DFT results

With BLYP, we obtain for a (10-11) film of Ba4Au3 (about 9 Å thick, with Sr for the outermost Ba) a WF of 1.1 eV.
With vdW-DF-cx, we obtain for the (100) surface of MoRu [C2] (10.5 Å film) (remark: doubtful: it includes the strain energy of another functional's geometry) an E_surf of 3.4 J/m^2.
With r2SCAN meta-GGA, we obtain for Zr₃Ti₅PN₇ [#5] (well-separated dopants) (remark: doubtful: the reference from which the result counts may be unsound) a binding energy E_b of the defect pair (negative for attraction) of -0.420 eV.
With MS-PBEl, we obtain for a 2D sheet of InSb₂Te₄ [#166] (1 monolayer) a calculated bandgap energy of 0.0 eV.